Relaxed structures from a DFT study of interstitial Ag at the S core of the 30° Shockley partial in ZnS (F-43m)

They can include metastable forms and reference structures, such as a clean host or a free molecule. Learned potentials proposed many of the starting structures, and made any amorphous part.

The defect in the dipole's cell (AgS288Zn288, net moment 1 μB), relaxed in r2SCAN:
577
Lattice="20.4859 -18.6917 0.9476 19.2474 18.6917 -1.1336 0 0 15.2456" pbc="T T T"
S 10.451 8.909 -0.541
Zn 25.901 9.748 -0.537
S 25.886 12.062 -0.504
S 14.919 5.809 -0.385
S 21.558 5.829 -0.366
Zn 17.12 6.585 -0.357
Zn 23.743 6.625 -0.431
S 17.098 8.924 -0.391
S 23.711 8.948 -0.448
Zn 12.663 9.681 -0.448
Zn 19.299 9.708 -0.393
S 12.682 12.033 -0.45
S 19.301 12.043 -0.374
Zn 14.897 12.804 -0.379
Zn 21.502 12.836 -0.409
Zn 21.627 3.501 -0.283
S 21.527 15.169 -0.345
Zn 17.16 15.94 -0.294
S 23.996 -0.407 -0.088
Zn 12.962 0.328 -0.073
Zn 19.615 0.386 -0.096
Zn 26.152 0.395 -0.146
S 10.838 -0.458 -0.008
S 15.382 -3.511 0.146
Zn 17.561 -2.727 0.082
Zn 24.196 -2.737 0.11
S 26.529 -6.609 0.243
S 28.756 -3.436 0.202
S 13.256 -6.634 0.338
Zn 28.735 -5.808 0.31
Zn 10.991 -2.705 0.301
Zn 8.843 -5.855 0.52
S 8.804 -3.547 0.566
S 35.43 -3.545 0.642
Zn 31.005 -2.759 0.557
Zn 4.485 -2.726 0.725
Ag 7.777 -0.322 0.65
Zn 29.249 0.627 0.727
S 4.569 -0.386 0.849
S 37.766 -0.411 0.773
Zn 35.594 0.384 0.824
S 31.28 -0.436 0.894
Zn 2.397 0.406 0.917
S 35.745 2.716 0.996
Zn 4.852 3.493 1.127
Zn 31.448 3.583 1.118
S 31.451 5.892 1.183
S 29.259 2.86 1.338
Zn 7.142 6.554 1.305
S 9.445 2.644 1.41
S 11.589 5.808 1.446
Zn 27.025 6.687 1.356
S 27.011 8.996 1.364
Zn 24.795 12.843 1.414
Zn 11.652 3.46 1.512
Zn 24.909 3.528 1.529
S 24.857 5.852 1.472
Zn 13.799 6.578 1.51
Zn 20.444 6.607 1.537
S 13.782 8.924 1.467
S 20.411 8.939 1.51
Zn 15.99 9.697 1.512
Zn 22.607 9.728 1.463
S 16.001 12.038 1.527
S 22.597 12.054 1.488
Zn 18.209 12.822 1.538
S 16.134 2.716 1.62
S 22.744 2.719 1.63
Zn 18.324 3.493 1.637
S 18.25 5.826 1.555
S 18.248 15.159 1.605
Zn 20.456 15.96 1.576
S 14.166 -0.403 1.845
S 20.726 -0.399 1.826
S 27.383 -0.351 1.759
Zn 16.327 0.386 1.807
Zn 22.895 0.393 1.801
Zn 9.954 0.357 1.939
S 23.097 -15.952 2.044
S 18.684 -3.504 1.996
S 25.366 -3.485 2.028
Zn 14.264 -2.725 2.044
Zn 20.873 -2.73 1.981
Zn 18.7 -15.172 2.072
S 25.39 -12.853 2.146
S 18.765 -12.839 2.136
Zn 20.971 -12.051 2.116
S 20.99 -9.715 2.126
Zn 23.197 -8.943 2.139
S 16.553 -6.612 2.136
S 23.19 -6.602 2.093
Zn 18.746 -5.833 2.086
Zn 25.398 -5.834 2.13
Zn 27.569 -2.684 2.052
Zn 14.404 -12.038 2.214
S 27.63 -9.771 2.218
S 14.389 -9.721 2.243
Zn 16.584 -8.936 2.164
S 29.843 -6.614 2.234
Zn 12.145 -5.856 2.245
S 12.101 -3.547 2.186
Zn 29.834 -8.978 2.296
Zn 9.969 -8.939 2.379
S 9.948 -6.628 2.413
Zn 32.069 -5.886 2.402
S 32.112 -3.537 2.472
Zn 7.742 -2.749 2.538
S 5.543 -3.528 2.62
Zn 34.34 -2.763 2.553
S 34.502 -0.421 2.73
Zn 38.867 0.397 2.683
S 1.308 -0.392 2.818
Zn 5.694 0.407 2.808
Zn 32.356 0.425 2.788
Zn 34.689 3.524 2.911
S 7.812 -0.465 2.993
S 5.971 2.735 3.04
S 32.487 2.739 3.017
Zn 30.348 6.67 3.096
Zn 8.252 3.4 3.249
Zn 28.14 3.616 3.231
S 8.244 5.777 3.235
S 28.144 5.918 3.244
Zn 10.453 6.568 3.335
S 10.455 8.929 3.272
Zn 25.903 9.759 3.279
S 25.894 12.074 3.311
S 26.014 2.747 3.449
S 14.932 5.827 3.429
S 21.56 5.836 3.446
Zn 23.744 6.632 3.379
S 17.106 8.935 3.421
S 23.715 8.956 3.364
Zn 12.67 9.69 3.367
Zn 19.308 9.716 3.418
S 12.688 12.04 3.368
S 19.309 12.05 3.439
Zn 14.903 12.808 3.434
Zn 21.511 12.843 3.404
S 12.815 2.709 3.459
Zn 15.011 3.49 3.513
Zn 21.63 3.508 3.525
Zn 17.134 6.598 3.456
S 21.536 15.174 3.471
Zn 17.165 15.943 3.519
Zn 26.187 0.432 3.61
S 19.451 2.719 3.556
S 17.441 -0.393 3.732
S 24.038 -0.397 3.712
Zn 19.614 0.391 3.715
S 10.998 -0.451 3.839
Zn 13.132 0.391 3.762
S 22.011 -3.499 3.897
Zn 17.565 -2.722 3.891
Zn 24.21 -2.733 3.911
S 19.784 -15.959 3.971
Zn 21.999 -15.167 3.95
S 22.068 -12.829 4.017
Zn 17.681 -12.05 4.048
Zn 24.285 -12.061 4.042
S 24.308 -9.716 4.048
Zn 19.886 -8.94 4.032
S 19.866 -6.607 3.994
S 26.527 -6.599 4.049
Zn 15.441 -5.832 4.041
Zn 22.066 -5.836 3.991
S 15.384 -3.507 3.953
S 28.746 -3.436 4.012
S 15.481 -12.842 4.11
S 17.686 -9.721 4.065
Zn 26.525 -8.957 4.103
S 13.255 -6.627 4.145
Zn 28.735 -5.812 4.117
Zn 11.015 -2.775 4.098
Zn 13.283 -8.942 4.154
S 11.081 -9.71 4.27
Zn 8.855 -5.863 4.343
S 8.844 -3.557 4.411
Zn 30.982 -2.771 4.363
S 35.434 -3.541 4.456
Zn 4.492 -2.711 4.546
S 37.771 -0.408 4.584
Zn 35.603 0.389 4.64
S 4.552 -0.377 4.681
S 31.192 -0.406 4.667
Zn 2.394 0.418 4.737
S 35.748 2.72 4.811
Zn 4.843 3.52 4.93
Zn 31.466 3.595 4.931
S 31.448 5.895 4.991
Zn 29.249 0.624 5.077
Zn 7.124 6.604 5.104
S 9.43 2.683 5.195
S 29.253 2.869 5.15
Zn 27.031 6.679 5.157
S 27.016 8.989 5.171
Zn 24.806 12.862 5.228
Zn 11.644 3.462 5.33
Zn 24.901 3.536 5.346
S 11.591 5.813 5.256
S 24.858 5.856 5.283
Zn 13.8 6.582 5.325
S 13.785 8.928 5.281
S 20.416 8.945 5.323
Zn 15.993 9.7 5.325
Zn 22.611 9.737 5.275
S 16.005 12.041 5.34
S 22.608 12.064 5.301
Zn 18.212 12.824 5.349
S 16.144 2.721 5.44
S 22.743 2.719 5.439
S 18.254 5.832 5.369
Zn 20.447 6.614 5.35
S 18.25 15.161 5.417
Zn 20.459 15.964 5.388
Zn 18.332 3.499 5.452
S 20.737 -0.397 5.63
S 27.314 -0.386 5.587
Zn 9.733 0.362 5.562
Zn 16.349 0.393 5.633
Zn 22.91 0.393 5.599
S 14.188 -0.397 5.693
S 18.689 -3.502 5.803
S 25.358 -3.491 5.843
Zn 20.878 -2.728 5.789
S 23.093 -15.94 5.855
Zn 18.706 -15.17 5.884
S 18.767 -12.837 5.948
Zn 20.974 -12.052 5.926
S 20.991 -9.715 5.938
S 16.557 -6.611 5.943
S 23.189 -6.603 5.905
Zn 18.75 -5.832 5.896
Zn 25.396 -5.841 5.943
Zn 14.28 -2.726 5.859
Zn 27.569 -2.741 5.882
S 25.383 -12.829 5.953
Zn 14.407 -12.037 6.023
S 14.391 -9.722 6.049
S 27.625 -9.733 6.025
Zn 16.586 -8.936 5.973
Zn 23.199 -8.945 5.95
S 29.844 -6.602 6.046
S 12.115 -3.535 6.005
Zn 29.837 -8.965 6.11
Zn 12.152 -5.848 6.059
Zn 9.975 -8.945 6.19
S 9.961 -6.635 6.229
Zn 32.068 -5.872 6.214
S 32.102 -3.517 6.28
Zn 7.773 -2.709 6.336
S 5.571 -3.509 6.428
Zn 34.337 -2.763 6.361
S 34.472 -0.417 6.529
Zn 38.861 0.4 6.499
S 1.299 -0.389 6.63
S 7.807 -0.407 6.586
Zn 5.688 0.44 6.566
Zn 32.334 0.427 6.593
Zn 34.686 3.527 6.724
S 32.477 2.74 6.831
S 5.956 2.762 6.841
Zn 30.352 6.662 6.913
Zn 8.217 3.488 7.013
S 8.23 5.836 7.025
Zn 28.124 3.623 7.07
S 28.144 5.916 7.054
Zn 10.457 6.574 7.147
S 10.457 8.935 7.083
Zn 25.906 9.759 7.086
S 25.898 12.074 7.121
S 14.927 5.823 7.242
Zn 23.743 6.635 7.191
S 17.105 8.932 7.233
S 23.716 8.958 7.175
Zn 12.669 9.697 7.179
Zn 19.306 9.715 7.231
S 12.683 12.048 7.179
S 19.311 12.05 7.249
Zn 14.9 12.81 7.245
Zn 21.513 12.845 7.214
S 12.803 2.708 7.266
S 26.006 2.742 7.261
Zn 15.001 3.485 7.33
Zn 21.628 3.508 7.338
S 21.56 5.836 7.258
Zn 17.129 6.595 7.269
S 21.544 15.176 7.279
Zn 17.156 15.943 7.326
S 19.452 2.718 7.369
S 10.927 -0.435 7.531
S 17.454 -0.397 7.547
S 24.018 -0.405 7.526
Zn 19.623 0.39 7.523
Zn 26.155 0.433 7.469
Zn 13.056 0.39 7.588
S 22.005 -3.503 7.71
Zn 17.57 -2.726 7.703
Zn 24.204 -2.741 7.731
S 19.782 -15.957 7.786
Zn 21.998 -15.164 7.765
S 22.067 -12.827 7.83
Zn 19.884 -8.942 7.844
S 19.863 -6.608 7.807
Zn 22.063 -5.841 7.805
S 15.393 -3.512 7.764
S 28.744 -3.44 7.837
S 15.476 -12.84 7.923
Zn 17.679 -12.05 7.859
Zn 24.284 -12.058 7.86
S 17.683 -9.721 7.877
S 24.307 -9.713 7.863
Zn 26.522 -8.951 7.924
S 13.264 -6.638 7.947
S 26.525 -6.595 7.866
Zn 15.446 -5.835 7.851
Zn 28.735 -5.817 7.937
Zn 11.005 -2.722 7.922
Zn 13.287 -8.951 7.963
S 11.087 -9.723 8.077
Zn 8.857 -5.853 8.148
S 8.842 -3.546 8.208
Zn 30.981 -2.764 8.186
S 35.424 -3.538 8.266
Zn 4.503 -2.704 8.35
S 37.739 -0.407 8.384
Zn 35.569 0.391 8.45
S 4.57 -0.371 8.456
S 31.175 -0.398 8.483
Zn 2.407 0.413 8.538
Zn 9.022 0.344 8.586
S 35.738 2.721 8.623
Zn 4.838 3.514 8.748
Zn 31.461 3.592 8.76
S 31.445 5.893 8.81
S 9.333 2.682 8.916
Zn 7.122 6.603 8.927
Zn 29.243 0.624 8.986
S 29.247 2.87 8.972
Zn 27.026 6.673 8.972
S 27.013 8.981 8.978
Zn 24.802 12.858 9.038
Zn 11.585 3.393 9.127
S 11.567 5.77 9.064
S 24.853 5.852 9.092
Zn 13.775 6.558 9.135
S 13.775 8.91 9.089
S 20.412 8.939 9.134
Zn 15.983 9.688 9.135
Zn 22.607 9.731 9.087
S 15.998 12.031 9.148
S 22.603 12.058 9.112
S 22.735 2.715 9.25
Zn 24.892 3.534 9.166
S 18.25 5.825 9.18
Zn 20.443 6.608 9.163
Zn 18.204 12.818 9.157
S 18.241 15.155 9.221
Zn 20.447 15.958 9.189
S 16.137 2.713 9.25
Zn 18.325 3.492 9.265
S 20.721 -0.403 9.443
S 27.297 -0.394 9.401
Zn 16.331 0.382 9.436
Zn 22.888 0.39 9.414
S 14.174 -0.405 9.483
S 18.682 -3.506 9.619
Zn 20.871 -2.733 9.604
S 23.09 -15.944 9.667
Zn 18.697 -15.169 9.696
Zn 20.971 -12.053 9.739
S 23.186 -6.607 9.72
Zn 18.744 -5.835 9.71
S 25.352 -3.495 9.661
Zn 14.266 -2.73 9.663
Zn 27.562 -2.747 9.712
S 18.763 -12.837 9.759
S 25.382 -12.834 9.77
Zn 14.403 -12.036 9.84
S 20.989 -9.717 9.751
S 27.624 -9.735 9.842
Zn 16.582 -8.937 9.787
Zn 23.198 -8.949 9.767
S 16.552 -6.613 9.759
Zn 25.393 -5.846 9.765
S 12.116 -3.563 9.796
S 14.386 -9.721 9.865
Zn 29.837 -8.969 9.925
S 29.844 -6.606 9.862
Zn 12.155 -5.862 9.857
Zn 9.976 -8.966 9.995
S 9.966 -6.662 10.018
Zn 32.064 -5.865 10.029
S 32.094 -3.511 10.101
Zn 7.777 -2.715 10.136
S 5.567 -3.514 10.239
Zn 34.329 -2.759 10.176
S 7.809 -0.414 10.33
S 34.456 -0.414 10.346
Zn 38.839 0.402 10.29
S 1.269 -0.393 10.409
Zn 5.678 0.391 10.381
Zn 32.305 0.421 10.455
Zn 34.676 3.525 10.541
S 5.937 2.728 10.657
S 32.471 2.74 10.654
Zn 30.345 6.662 10.735
Zn 8.193 3.443 10.803
S 8.227 5.802 10.837
Zn 28.122 3.616 10.906
S 28.137 5.916 10.866
S 10.453 8.919 10.894
Zn 25.897 9.741 10.893
S 25.886 12.052 10.928
S 14.914 5.807 11.05
Zn 10.45 6.555 10.953
Zn 23.74 6.621 11.005
S 17.095 8.922 11.043
S 23.708 8.943 10.985
Zn 12.665 9.685 10.987
Zn 19.296 9.705 11.041
S 12.684 12.036 10.985
Zn 21.498 12.832 11.022
S 12.777 2.675 11.063
S 25.996 2.741 11.069
Zn 14.97 3.465 11.132
S 21.556 5.827 11.069
Zn 17.116 6.583 11.078
S 19.297 12.04 11.059
Zn 14.899 12.805 11.054
S 21.516 15.162 11.084
Zn 17.16 15.941 11.136
S 19.448 2.712 11.181
Zn 21.627 3.499 11.155
S 10.969 -0.561 11.275
S 23.994 -0.408 11.33
Zn 19.608 0.383 11.339
Zn 26.139 0.431 11.278
S 17.436 -0.399 11.36
Zn 13.015 0.343 11.389
S 21.998 -3.508 11.522
Zn 17.557 -2.727 11.516
Zn 24.195 -2.739 11.547
S 19.778 -15.958 11.594
Zn 21.994 -15.164 11.574
S 22.067 -12.828 11.643
S 19.858 -6.612 11.619
Zn 22.058 -5.844 11.618
S 15.378 -3.511 11.579
S 15.474 -12.841 11.736
Zn 17.676 -12.053 11.672
Zn 24.287 -12.066 11.678
S 17.68 -9.723 11.689
S 24.308 -9.721 11.679
Zn 26.525 -8.965 11.747
Zn 19.881 -8.945 11.656
S 26.526 -6.607 11.682
Zn 15.435 -5.833 11.666
S 28.745 -3.446 11.652
Zn 13.279 -8.946 11.78
S 13.251 -6.632 11.769
Zn 28.734 -5.816 11.751
Zn 11.031 -2.763 11.752
S 11.079 -9.719 11.897
Zn 8.857 -5.917 11.935
S 8.864 -3.626 11.966
Zn 30.977 -2.713 12.007
S 35.43 -3.544 12.07
Zn 4.472 -2.725 12.15
S 4.46 -0.391 12.219
S 37.763 -0.409 12.197
Zn 35.593 0.387 12.249
S 31.112 -0.372 12.314
Zn 2.326 0.422 12.327
Zn 9.213 0.363 12.293
S 35.743 2.718 12.431
Zn 4.84 3.501 12.562
Zn 31.426 3.579 12.583
S 31.444 5.889 12.625
S 9.354 2.663 12.718
S 29.229 2.869 12.784
Zn 7.139 6.554 12.758
Zn 27.023 6.679 12.782
S 27.009 8.987 12.791
Zn 24.777 12.815 12.845
Zn 11.602 3.392 12.933
S 11.568 5.766 12.874
S 24.855 5.846 12.906
Zn 13.774 6.555 12.945
S 13.774 8.906 12.9
S 20.403 8.929 12.945
Zn 15.981 9.687 12.947
Zn 22.598 9.713 12.897
S 22.58 12.037 12.921
Zn 24.907 3.523 12.992
S 18.243 5.819 12.989
Zn 20.437 6.599 12.974
S 15.996 12.03 12.96
Zn 18.203 12.817 12.97
S 18.241 15.155 13.036
Zn 20.448 15.957 13.004
S 16.126 2.71 13.055
S 22.741 2.713 13.066
Zn 18.315 3.486 13.073
S 27.217 -0.418 13.178
Zn 22.894 0.387 13.231
S 14.158 -0.408 13.306
S 20.722 -0.403 13.256
Zn 16.315 0.38 13.254
Zn 29.25 0.628 13.343
S 18.679 -3.507 13.429
Zn 20.868 -2.733 13.415
S 23.081 -15.944 13.481
Zn 18.699 -15.172 13.508
S 23.18 -6.614 13.531
Zn 18.742 -5.836 13.52
S 25.338 -3.511 13.471
Zn 14.258 -2.729 13.482
Zn 27.543 -2.734 13.507
S 18.763 -12.84 13.571
S 25.386 -12.85 13.588
Zn 20.97 -12.057 13.552
S 20.986 -9.721 13.563
Zn 23.194 -8.954 13.578
Zn 16.58 -8.938 13.599
S 16.549 -6.614 13.57
Zn 25.387 -5.854 13.574
S 7.607 -0.592 13.599
Zn 14.398 -12.04 13.653
S 27.629 -9.771 13.661
S 14.385 -9.722 13.677
Zn 29.834 -8.981 13.735
S 29.844 -6.617 13.673
Zn 12.143 -5.861 13.686
S 12.106 -3.559 13.652
Zn 9.969 -8.952 13.817
Zn 32.066 -5.876 13.832
S 9.95 -6.645 13.851
S 32.11 -3.527 13.894
Zn 7.737 -2.876 13.85
S 5.513 -3.563 14.042
Zn 34.341 -2.766 13.982
S 34.507 -0.426 14.145
Zn 5.572 0.4 14.108
Zn 38.854 0.396 14.118
Zn 32.348 0.373 14.212
S 1.293 -0.395 14.251
Zn 34.672 3.517 14.346
S 5.958 2.695 14.47
S 32.48 2.712 14.453
Zn 30.346 6.671 14.542
Zn 8.255 3.32 14.665
Zn 28.15 3.657 14.705
S 8.245 5.72 14.669
S 28.134 5.95 14.683
Zn 10.447 6.543 14.763
S 12.778 2.681 14.879
S 26.025 2.731 14.887
Zn 14.973 3.464 14.94
S 19.448 2.714 14.989
S 17.443 -0.399 15.167
S 21.998 -3.507 15.333
S 19.78 -15.961 15.407
Zn 21.994 -15.167 15.391
S 19.858 -6.611 15.429
Zn 22.058 -5.842 15.427
S 15.476 -12.847 15.545
S 22.067 -12.831 15.456
Zn 17.675 -12.054 15.483
Zn 24.286 -12.067 15.488
S 17.68 -9.724 15.5
S 24.309 -9.722 15.488
Zn 19.88 -8.944 15.467
Zn 15.439 -5.833 15.477
Zn 26.527 -8.967 15.551
Zn 13.283 -8.947 15.592
S 11.082 -9.71 15.711
